Calculated properties

DFT (PBEsol) predicts that SrCuZnGa2 in I-4m2 has an E_f of -0.3 eV per atom.
HSE06 hybrid DFT predicts that Cu3SbSe4 in P-43m has an average DOS within approximately ±0.2 eV of the Fermi level of 0.146 states/eV per atom.
HSE06 hybrid DFT predicts that cuprite (Cu2O) has a theoretical Eg of 2.0 eV. When it is measured, the band gap is 2.2 eV (cuprite).
DFT-LDA predicts that Sr3Ca3SnS8 in R-3m (uniaxially strained by -3% along [11-20]) has a theoretical Eg of 0.9 eV.
DFT (PBEsol) gives PdGaAl in F-43m (remark: doubtful: two programs disagree under PBEsol) a λ of 0.507.
DFT (PBEsol) gives Sb3O4Br in P4/mmm an average electron effective mass of 0.25 mₑ.
r2SCAN meta-GGA predicts that A15 Nb3Ge (uniaxially strained by +0.75% along [110]) (remark: doubtful: the cells may differ in a second way, such as a distortion that only some of them made, so their differences needn't come from the stated change) has a minimum distance from Ge to its nearest neighbors of 2.872 angstrom.
r2SCAN meta-GGA predicts that NiAs-type ScTe in P63/mmc (+2% biaxial strain in the (11-20) plane, other dimensions held) has a softest optical mode frequency at q = 0 (negative if unstable) of 110.7 cm^-1.
r²SCAN+D3(BJ) gives TaWCSe2 in P3m1 (remark: without LO-TO splitting) a highest phonon wavenumber at q = 0 (without LO–TO splitting) of 634 cm^-1.
DFT (PBEsol) predicts that Ag2SnSb in Fm-3m has a density of 8.779 g/cc, a mean NN distance of 3.037 angstrom, a lattice constant a of 7.015 angstrom and a mean bond length between the Ag site and its 6 nearest neighbours of 3.037 angstrom.
AM05 gives stannite Cu2ZnSnS4 (uniaxially strained by +3% along [100]) a theoretical Eg of 0.0 eV.
HSE06 hybrid DFT predicts that LuSc3S4F4 in I4mm (+2.25% equibiaxial strain in (110), other strain components zero) has a theoretical Eg of 1.7 eV.
PET-MAD-S 1.6 (machine-learned potential) predicts that zinc-blende CdSe in F-43m (+2% biaxial strain in the (110) plane) has a ΔE vs. the undeformed cell of 5.199 meV per atom and a mean in-plane stress σ∥ (positive = tensile) of 1.471 GPa.
DFT (PBEsol) gives RbKCd2Sb2 in P-3m1 a softest optical mode frequency at q = 0 (negative if unstable) of 33.34 cm^-1.
PBEsol on HSE06 bands+SOC gives SrIn2P2 in R-3m (remark: doubtful) a basal-plane μp at room temperature of 216.7 cm²/(V s).
vdW-DF predicts that HfMnAu4 in P4/mmm (P = 16 GPa) has a net magnetic moment μ of 0.7 μB per atom.